Task: estimate the ωB97M-V//ωB97X-D3(BJ) result for gaseous MoOCl(OtBu) (name: (tert-butoxo)chlorooxomolybdenum).
Answer: Mo 4d share of the orbital emptied by vertical ionization 65 %, Cl 3p share of the orbital emptied by vertical ionization 15 %, O 2p share of the orbital emptied by vertical ionization 15 % and root-mean-square radius of the orbital emptied by vertical ionization 1.6 Å

Task: estimate the optB88-vdW//rev-vdW-DF2 result for cubic platinum(II,IV) oxide (space group No. 223) (remark: not checked against measurements; open d shells are described poorly without a U).
Answer: harmonic free energy of formation at 200 °C (from solid Pt and O2 gas at 1 bar) -0.340 eV/atom, harmonic free energy of formation at 300 °C (from solid Pt and O2 gas at 1 bar) -0.286 eV/atom and harmonic free energy of formation at 400 °C (from solid Pt and O2 gas at 1 bar) -0.234 eV/atom

Task: estimate the LAK on r²SCAN geometries result for a Ga atom (bonded to 6 O; 3.28 Å from the defect) at an O vacancy holding two H (charge 0; as two H on metals; the missing O was bonded to 3 Ga; nearest metals Ga at 1.8 Å, Ga at 1.8 Å, Ga at 2.5 Å, Ga at 3.1 Å and Ga at 3.5 Å) in amorphous Ga2O3 (remark: such values missed their lab check; a learned potential made the glass).
Answer: quadrupole coupling C_Q of ⁷¹Ga 9.3 MHz

Task: estimate the HSE result for the O-site F dopant in amorphous InGaZnO (In/Ga/Zn = 4/1/1) (at an O site originally bonded to Zn at 2.02 Å, In at 2.16 Å, In at 2.16 Å, In at 2.39 Å, Fermi level at the conduction band minimum, against ½F2 and ½O2) (remark: a learned potential made the glass; not checked against measurements; one site in one model; in a larger cell the conduction band may take its electrons).
Answer: formation energy (charge -1) 0.31 eV